First-principles data

Crystal; Case; Method; Remark; Result
Si(100)-(2×1) passivated with one H per dimer atom (two per dimer); "etch step H2O2(g) → H2O (near the surface, with no covalent bond to it) + O (on a further Si and a further Si), with the surface's Si-Si parted (the first reaction of H2O2 near the Si-Ge back bond of (*Ge)2(*GeH)SiH; Ge in place of three of the site's Si neighbours), in-plane supercell area: 1.18 nm2"; HSE06-D3(BJ)//r²SCAN+rVV10; not checked against measurements; "pre-reaction adsorption energy, negative for a bound state -0.26 eV; reaction energy ΔE_r from the isolated reactants to the product -4.77 eV"
a-SiO2 (4.1 OH/nm²); etch step (*O)3SiF + COF2(g) → (*O)2SiF2 + *OCOF (COF2 breaking the Si-O back bond), Si site with initial bond lengths Si-F 1.58 Å and Si-O 1.60, 1.61, 1.63 Å, breaking the 1.63 Å bond, 1.45 nm² cell; RPBE//r²SCAN+rVV10; "not checked against measurements; one patch of a glass that a learned potential made; one site of one small amorphous model; the reference surface relaxed to a lower form; the surface is metastable, as it has a lower form"; "pre-reaction adsorption energy (negative = favorable) 0.20 eV; energy of the product state with respect to the non-interacting reactants -1.19 eV"
otherwise H-covered Si(001)-2×1 with rebonded SB steps; "reaction AsH3(g) → AsH2* + H* (dissociative adsorption; AsH2 goes to the Si atom and H to the Ge atom) at two neighbouring rebonded atoms at a step's foot (bare Si and bare Ge), 4.73 nm² cell"; RPBE//r²SCAN+rVV10; not checked against measurements; "adsorption energy prior to reaction, negative for binding -0.55 eV; overall reaction energy, from the separated reactants to the product -1.91 eV"